Simulation summary

Task: estimate the r²SCAN result for V_Si–H_i in α-quartz SiO2 [P3221] (total magnetic moment 2 μB for q = +1 and 1 μB for q = 0) (remark: such energies were too low in their lab check).
Answer: vertical emission energy for radiative electron capture at charge state +1 1.09 eV and vertical photoionisation energy for hole release from charge state +1 5.52 eV

Q: What does r²SCAN give for a Ga atom (bonded to 3 O and 1 H; to 4 O without the defect; 1.75 Å from the defect) at an O vacancy holding one H (charge +1; as H on metal; the missing O was bonded to 3 Ga; nearest metals Ga at 1.9 Å, Ga at 2.2 Å, Ga at 2.5 Å, Ga at 3.4 Å and Ga at 3.4 Å) in non-crystalline In-Ga oxide of metal composition In:Ga = 1:5 (remark: not checked against measurements; a learned potential made the glass; includes a lasting rearrangement of the glass; without the cell's charged background, about 0.2 eV higher per unit of positive charge; with the core hole its sign may differ)?
A: The Ga 1s BE shift (initial state only) vs. mean Ga BE of the defect-free film is 0.72 eV and the change in the atom's initial-state Ga 1s binding energy on introducing the defect is 0.65 eV.

Q: What does rev-vdW-DF2 on r2SCAN+rVV10 geometries give for the reaction Si-O + HCl → Si-Cl + H-O of one molecule with one Si-O bond in Si40O70 model of amorphous SiOₓ with x = 1.75 (one site chosen for a low TS energy: bond length 1.65 Å, Si under attack bound to 3 O and 1 Si, departing O bound to 2 Si, ∠Si–O–Si = 135°) (remark: the same calculation in r2SCAN+rVV10 missed its lab check on reaction energies; the glass is a bond-switching model)?
A: The overall reaction energy from the free gas molecule and guest-free glass to the product (negative if downhill) is -0.21 eV.

Q: What does RPBE ΔSCF on r2SCAN+rVV10 geometries give for a Si atom (in C8H21N2Si; bonded to H and 2 N, and to 4 Mo of the surface) of reacted SiH2(NHtBu)2 (split into C8H21N2Si (on Mo) and H (on Mo)) on clean Mo(110) surface (0.65 nm⁻² coverage) (remark: its lab check passed, but had no case like this; other products may be lower)?
A: The binding energy of the Si 2p3/2 photoemission line (zero at the Fermi level, calibrated using one measured line) is 100.21 eV.

Task: estimate the PBEsol on rescaled r2SCAN geometries (VASP) result for O on Si's site at the triple Shockley stacking fault (5,3) on (0001) in hexagonal SiC [P63mc] (4H stacking, Zhdanov indices ordered towards the Si face, total charge 0 e) (remark: not checked against measurements).
Answer: stacking-fault segregation energy (site closest to the fault plane, bulk h-site reference, negative if favorable) -0.001 eV and E_seg (lowest-energy site near the SF vs. bulk h site, negative = bound) -0.010 eV

Q: What does rev-vdW-DF2 give for adsorbed cyclo[C(CHCH3)CHCHCHCH] on Ni–Si-terminated NiSi(010) (lattice setting b < a < c) (remark: this method missed its lab check)?
A: The adsorption energy E_ads (negative = bound) is -3.13 eV and the formation energy (reference species: CH4(g), H2(g)) is 5.15 eV.

Task: estimate the LAK on r2SCAN geometries result for Ti-substituted R3m InGaZnO4 (Zn-site fraction 4%, dopant density 4.9×10²⁰ cm⁻³) (non-SOC calculation, crystal with distinct Ga and Zn layers, ordered array of charge-neutral dopants, undoped lattice constants from r2SCAN) (remark: not checked against measurements).
Answer: mean energy of the third-lowest Ti d level in the conduction band (above the valence band edge) 5.24 eV, bottom of the third-lowest Ti d level in the conduction band (above the valence band edge) 5.06 eV, top of the third-lowest Ti d level in the conduction band (above the valence band edge) 5.38 eV, filling of the third-lowest Ti d level in the conduction band 0.0 % and share on Ti of the third-lowest Ti d level in the conduction band 37 %

Task: estimate the r2SCAN+rVV10 result for a surface Ti atom (bonded to 5 O, and to O of the adsorbate; 1.0 Å below the adsorbate-free surface's top heavy atom) beside the adsorbed product of the step H2O → OH* + H* (H2O dissociates at a bond to H) on clean rutile TiO2(110) (0.87 nm⁻² coverage) (remark: the product may have lower forms).
Answer: smallest bond length d(Ti–O) 1.96 angstrom, Ti-O bond length (max) 2.27 angstrom and Ti(surface)-O(adsorbate) bond distance 1.81 angstrom

Task: estimate the r2SCAN+rVV10 result for a 2-atom Pd cluster adsorbed on Si(111) whose top Si atoms each carry one CH3 (remark: a lower structure may have been missed; this method missed its lab check; reactions weren't searched for, so a lower one may exist).
Answer: ΔE (surface-bond-breaking vs lowest-energy intact configuration) -0.12 eV

Q: What does LAK with a full core hole on r2SCAN geometries give for an O atom (neighbours Ga at 1.83 Å (which has 4 O), Zn at 1.91 Å (4 O), Zn at 1.97 Å (4 O); 2.53 Å from the defect) at an O vacancy (charge 0; the missing O was bonded to 2 In and 2 Zn; nearest metals In at 1.6 Å, In at 1.9 Å, Zn at 2.4 Å, Zn at 3.1 Å and Ga at 3.6 Å) in amorphous InGaZnO4 with a low mass density of 5.53 g cm⁻³ (remark: such values missed their lab check; a learned potential made the glass)?
A: The oxygen K-edge absorption threshold shift ΔE relative to the same atom in the absence of the defect is -0.44 eV and the ΔE_centroid (O K-edge XAS, relative to the same atom without the defect) is -0.25 eV.

Task: estimate the r2SCAN+rVV10 result for a surface Zr atom (bonded to 6 O, and to Cl of the adsorbate; 1.2 Å below the adsorbate-free surface's top heavy atom) beside the adsorbed product of the step O-H* + TaCl5 → O-TaCl4* + HCl on hydroxylated (-111) face of monoclinic-phase ZrO2 bearing 4.5 bridging OH groups per square nanometer (0.75 nm⁻² coverage) (remark: the product may have lower forms).
Answer: smallest bond length d(Zr–O) 2.03 angstrom, Zr-O bond length (max) 2.45 angstrom and Zr(surface)-Cl(adsorbate) bond distance 2.75 angstrom

Task: estimate the HSE06 result for the Ar_i defect in rhombohedral LiNbO3 [R3c] (remark: the carriers may be the host's own; a lower state may be missing; a less sure level; a charge may not be stable; the host's gap is unsure; the guest may have taken a host atom's site; this method missed its lab check).
Answer: E(4+/3+) - E_VBM 1.41 eV, E_CBM - E(4+/3+) 3.72 eV, E(3+/2+) - E_VBM 1.62 eV and E_CBM - E(3+/2+) 3.51 eV

Q: What does HSE06//r2SCAN+rVV10 give for the reaction HF(g) → HF(surface, split or whole) on previously adsorbate-free (110) face of rutile-structure SnO2 loaded with 0.8 HF per square nanometer (1.29 nm² surface cell) (remark: not checked against measurements; sensitive to the slab's thickness)?
A: The mean energy of reaction for building up this coverage from zero is -2.00 eV.

Task: estimate the rev-vdW-DF2 result for the band of the symmetric P-H stretch of PH2 bonded to Si (one mode per cell) at the reacting site after the step PH3(g) → PH2* + H* (at the two atoms of one dimer (bare Si and bare Si)) on clean Si0.75Ge0.25(001)-(2×1) surface (cell area 2.4 nm²) (remark: the product may have lower forms).
Answer: mean bond length ⟨r⟩ of the stretching bonds 1.438 angstrom

Task: estimate the BEEF-vdW on rev-vdW-DF2 geometries result for an ordered monolayer of the sulfonic acid C10H5F17O3S (R-SO3H → RSO3* + H*, R = 1H,1H,2H,2H-perfluorodecyl, H* on a surface anion) on bare rutile GeO2(110) (surface density 2.24 molecules per nm², 2 in each cell) (remark: this kind of calculation missed its lab check; sensitive to the slab's thickness; such changes were mostly too negative).
Answer: ΔWF upon coating (vacuum-level offset, band bending not included) -0.84 eV

Task: estimate the optB86b-vdW on r2SCAN geometries result for Co on Ti's site in TiSi [Pnma].
Answer: atomic magnetic moment of cobalt 0 Bohr magnetons

Task: estimate the r2SCAN + T-matrix result for the Au_i defect in zinc-blende InP [F-43m] (defect charge of +1) (remark: not checked against measurements; the defect's scattering is probably a little low; a charged defect's resonance can depend on the cell's size).
Answer: frequency of the lowest phonon-scattering resonance, sharp or broad, determined from scattering phase shifts 1.0 THz

Task: estimate the r2SCAN-D4/SMD//B3LYP-D4 result for aqueous H3O⁺-assisted acid hydrolysis of the Si-H bond in the Si model cluster Si(SiH3)2F-H (1 M etchant, 3 more waters treated explicitly, associative channel) (remark: this method missed its lab check; the change with temperature is unreliable; probably too high, as the hydronium must stay beside the bond).
Answer: lg(k/s⁻¹) per bond from Eyring theory at 80 °C and c(etchant) = 1 mol/L -1.6 and lg(k/s⁻¹) per bond from Eyring theory at 160 °C and c(etchant) = 1 mol/L -0.7

Q: What does rev-vdW-DF2 give for the activated complex for oxygen diffusion into the (100) face of tungsten (1.2 O atoms per nm², between the lowest-energy site up to 2.15 Å below the surface and the lowest-energy site 2.15–4.3 Å below it)?
A: The largest host-lattice atomic displacement u_max is 0.45 angstrom and the host strain energy E_strain is 1.78 eV.

Task: estimate the HSE06 result for the Tc_Al defect in alpha-Al2O3 [R-3c] (charge 0, spin 1, about C1 symmetry, nucleus: O with 3 Al at 1.82 to 1.96 Å and 1 Tc at 2.04 Å, 2.04 Å from the atom with the most spin).
Answer: ¹⁷O hyperfine coupling (Axx + Ayy + Azz)/3 -1.60 MHz, anisotropic ¹⁷O hyperfine coupling constant b (A∥ = a + 2b) -3.37 MHz, ¹⁷O NQCC 2.57 MHz, nuclear quadrupole coupling asymmetry η 0.74, Voronoi spin population of the atom 0.043 electrons and p-orbital spin population in the atom's PAW sphere 0.017 electrons

Q: What does RPBE//r2SCAN+rVV10 give for the reaction Ga* + F* + HBr(g) → GaBr* + HF(g) at a top Ga atom (originally bonded to 5 F) on 5-fold site on the GaF3(01-12) surface (2.01 nm² surface cell) (remark: not checked against measurements; a state may be metastable)?
A: The ligand-uptake reaction energy is 0.02 eV.

Task: estimate the LAK on r2SCAN geometries result for an O atom (neighbours Ga at 1.91 Å (which has 4 O), Ga at 1.92 Å (3 O), In at 2.24 Å (6 O); H at 2.28 Å; 1.93 Å from the defect) at an O vacancy with one H 3.7 Å away (charge 0; as H on metal; the missing O was bonded to 3 Ga; the metals nearest to the vacant site are Ga at 1.7 Å, In at 2.2 Å, In at 2.3 Å, In at 3.0 Å and Ga at 3.4 Å) in amorphous In-Ga oxide (In:Ga = 1:2) (remark: not checked against measurements; a learned potential made the glass; this form is never the stable one in HSE06).
Answer: contact hyperfine parameter for O-17 -80.0 MHz, principal value of A(¹⁷O) with the smallest magnitude -68.0 MHz, ¹⁷O HFC tensor principal value of intermediate magnitude -69.0 MHz and largest-magnitude principal value of the ¹⁷O hyperfine tensor -104 MHz

Task: estimate the DD-PBE0 on HSE06 geometries result for Be_Al–Mg_Al in 2H-AlN (charge 0, spin 1, about C1 symmetry, nucleus: Al with 4 N at 1.87 to 1.90 Å, 1.89 Å from the atom with the most spin) (remark: the isotropic part lacks core polarization).
Answer: isotropic hyperfine parameter a for ²⁷Al -13.7 MHz and ²⁷Al anisotropic hyperfine constant b (A∥ = a + 2b) 0.55 MHz

Q: What does LAK on r2SCAN geometries give for an O atom (bonded to 3 In and 1 Ga; 3.02 Å from the defect) at an O vacancy holding one H (charge -1; as H on metal; the missing O was bonded to 1 In and 3 Ga; nearest metals In at 1.5 Å, Ga at 1.7 Å, Ga at 2.1 Å, Ga at 2.7 Å and Ga at 3.0 Å) in non-crystalline In-Ga oxide of metal composition In:Ga = 1:1 (remark: such values missed their lab check; a learned potential made the glass; metals trap two of the electrons, and in HSE06 such forms are almost never as stable as charge +1; includes a lasting rearrangement of the glass)?
A: The electric quadrupole coupling constant C_Q of the O-17 nucleus is 4.32 MHz.

Task: estimate the harmonic transition-state theory on RPBE//rev-vdW-DF2 result for the reaction H2* → 2 H* on Rh(211) precovered with 2.2 (MeCp) per nm² (1.78 nm² cell) (remark: no saddle, as the path falls straight to the products).
Answer: 300 °C reverse rate constant per site at unit coverages, log10(k/s⁻¹) 7.6

Q: What does r²SCAN give for an additional He atom in a-Ti35Al15N50 (in one cell, at the highest saddle of the easiest endless path, with nearby atoms N 1.95, N 2.04, Ti 2.18, Ti 2.27, Ti 2.60 Å away) (remark: a learned potential made the glass)?
A: The magnitude of the imaginary mode of He in a rigid host, lowest of three modes is 154 1/cm, the rigid-host ν_vib(He) for the middle of the three modes is 277 1/cm and the wavenumber of the highest of three localised helium modes in a rigid host is 955 1/cm.

Task: estimate the LDA on r2SCAN+rVV10 geometries result for a shorted parallel-plate capacitor made of (0001)-oriented WZ Al0.67Sc0.33N and (111)-oriented, titanium-terminated TiN electrodes (8 cation planes thick, ordered alloy with zigzag chains of the rarer cation, rock-salt TiN strained to fit the film, abrupt single-domain model, polarized from bottom to top, with one N moved from the film's outermost layer into the electrode at the top interface, one per 55 Å², neutral cell) (remark: not checked against measurements; the electrode is strained by up to 5.6%).
Answer: total-energy change for uptake of that nitrogen atom by the electrode 8.18 eV

Task: estimate the r2SCAN on rescaled PBEsol geometries result for a free-standing 1.13 nm thick (111) film of cubic Pt [Fm-3m] (slab of 5 atomic layers, ordered N adlayer (7.5 atoms/nm²) on the top surface) (remark: this method missed its lab check on elements' work functions).
Answer: mean work function φ (upper and lower surfaces) 6.05 eV

Q: What does finite-field PBEsol give for those unreacted N-H bonds that were held in place (19 per cell) around the step N-H* + SiMe3(NMe2) → N-SiMe2(NMe2)* + CH4 on β-Si3N4(0001) with 6.0 NH2 and 6.0 NH per nm² (1.5 nm² cell) (remark: not checked against measurements; each bond is taken as a local mode)?
A: The combined infrared band strength of their stretches prior to the step, for polarisation normal to the surface is 220 km/mol.

Q: What does RPBE on r2SCAN geometries give for Mo migration by the vacancy mechanism in ScAl [Pm-3m] (starting from Mo on Sc's site and a vacancy of Sc, whose lowest pair has Mo moved to Al's site)?
A: The local magnetic moment on Mo in the transition state is 0 Bohr magnetons.

Q: What does r²SCAN give for P-substituted β-Ga2O3 (C2/m, P on Ga sites, P/(P+Ga) = 4.17 at.%, 1.6×10²¹ cm⁻³) (ordered array of neutral impurities, 4 nearest-neighbor O, pure host's r2SCAN lattice, local symmetry Cs, spin-orbit coupling neglected) (remark: not checked against measurements; another form is close in energy, and other methods may prefer it)?
A: The relative conduction band velocity at EF assuming one electron per dopant (doped over undoped, with the dopant-array band-folding correction) is 0.95, the unfolded conduction-band spectral weight at the Fermi level expected for one electron per dopant is 77 %, the projection of the conduction band onto P atoms at the Fermi energy for one electron per dopant atom is 3.1 % and the pre-doping CB weight on the replaced atom at EF for 1 e⁻ per dopant is 2.0 %.

Task: estimate the LAK on r2SCAN geometries result for AlN (hexagonal, P63mc) with 2.78% Se occupancy on the N site (1.3×10²¹ cm⁻³) (neutral dopants repeated periodically, r2SCAN lattice constants of the undoped host, site symmetry m (Cs), SOC neglected) (remark: not checked against measurements).
Answer: Se contribution to the conduction band minimum 0.9 % and conduction band edge spin splitting (minority minus majority) -0.122 eV